{"formula": "bromellite (beryllia)", "case": "gadolinium on the beryllium site", "xc": "r²SCAN", "remark": "may be far off, from a poor partition", "Bader charge on Gd for defect charge state q = +1 [e]": 2.07, "Bader charge on Gd for defect charge state q = 0 [e]": 1.54, "Bader charge on Gd for defect charge state q = -1 [e]": 1.62, "Bader charge on Gd for defect charge state q = -2 [e]": 1.18, "Bader charge on Gd for defect charge state q = -3 [e]": 1.21}